Compound & System & Functional & Remark & O 1s binding energy shift without final-state effects, relative to the O average in the defect-free film [eV] & Initial-state ΔBE(O 1s) vs. the same atom without the defect [eV] \\
\hline
amorphous Ga-Zn oxide (Ga:Zn = 5:1) & O atom (bonded to 4 Ga; 2.79 Å from the defect) at an O vacancy (charge 0; the missing O was bonded to 3 Ga; nearest metals Ga at 1.5 Å, Ga at 1.5 Å, Ga at 2.4 Å, Ga at 2.9 Å and Ga at 3.3 Å) & r2SCAN & not checked against measurements; a learned potential made the glass; with the core hole its sign may differ & 0.28 & 0.33 \\
non-crystalline Ga$_{2}$O$_{3}$ & O atom (bonded to 3 Ga; 2.87 Å from the defect) at interstitial H (charge -1; as a hydroxyl; nearest metals Ga at 2.4 Å, Ga at 2.5 Å, Ga at 2.7 Å, Ga at 2.7 Å and Ga at 2.8 Å) & r2SCAN & not checked against measurements; a learned potential made the glass; metals trap two of the electrons; without the cell's charged background, about 0.2 eV higher per unit of positive charge; with the core hole its sign may differ & 0.03 & 0.02 \\
amorphous Ga-Zn oxide (Ga:Zn = 2:1) & O atom (bonded to 1 Ga and 2 Zn; 3.29 Å from the defect) at interstitial H (charge -1; as a hydroxyl; nearest metals Ga at 2.4 Å, Zn at 2.6 Å, Zn at 2.7 Å, Zn at 3.1 Å and Ga at 3.2 Å) & r2SCAN & not checked against measurements; a learned potential made the glass; metals trap two of the electrons; without the cell's charged background, about 0.2 eV higher per unit of positive charge; with the core hole its sign may differ & -0.81 & -0.09 \\
amorphous In-Ga-Zn oxide (In:Ga:Zn = 2:1:1) & O atom (bonded to 2 In and 2 Zn; 3.66 Å from the defect) at two interstitial H from a split H2 (charge 0; as one H on metal and a hydroxyl; the metals nearest to either H are In at 1.7 Å, Zn at 2.5 Å, Ga at 2.6 Å, In at 2.6 Å and Ga at 3.0 Å) & r2SCAN & not checked against measurements; a learned potential made the glass; the structure isn't a minimum in HSE06; with the core hole its sign may differ & -0.08 & 0.36 \\
gallium zinc oxide (amorphous, 1 Ga per 5 Zn) & O atom (bonded to 4 Zn; 3.17 Å from the defect) at an O vacancy (charge 0; the missing O was bonded to 4 Zn; nearest metals Zn at 1.6 Å, Zn at 1.7 Å, Zn at 1.7 Å, Zn at 2.0 Å and Zn at 3.1 Å) & r2SCAN & not checked against measurements; a learned potential made the glass; with the core hole its sign may differ & 0.50 & -0.04 \\
indium gallium oxide (amorphous, 3 In per 1 Ga) & O atom (bonded to 3 In and 1 Ga; 3.68 Å from the defect) at interstitial H (charge +1; as a hydroxyl; nearest metals In at 2.5 Å, In at 2.7 Å, In at 2.9 Å, In at 3.2 Å and In at 3.3 Å) & r2SCAN & not checked against measurements; a learned potential made the glass; without the cell's charged background, about 0.2 eV higher per unit of positive charge; with the core hole its sign may differ & 0.16 & 0.14 \\
amorphous oxide with a metal composition of In:Ga:Zn = 1:3:6 & O atom (bonded to 2 Ga and 1 Zn; 3.17 Å from the defect) at interstitial H (charge -1; as H on metal; nearest metals Zn at 1.7 Å, Ga at 1.9 Å, Ga at 2.8 Å, In at 2.8 Å and Zn at 2.9 Å) & r2SCAN & not checked against measurements; a learned potential made the glass; usually not the lowest form at this charge; without the cell's charged background, about 0.2 eV higher per unit of positive charge; with the core hole its sign may differ & 0.27 & 0.00 \\
amorphous oxide with a metal composition of In:Ga:Zn = 4:2:3 & O atom (bonded to 3 In and 1 Zn; 2.93 Å from the defect) at an O vacancy (charge +2; the missing O was bonded to 4 In; nearest metals In at 2.3 Å, In at 2.5 Å, In at 2.6 Å, Zn at 3.2 Å and In at 3.4 Å) & r2SCAN & not checked against measurements; a learned potential made the glass; without the cell's charged background, about 0.2 eV higher per unit of positive charge; with the core hole its sign may differ & -0.10 & 0.26 \\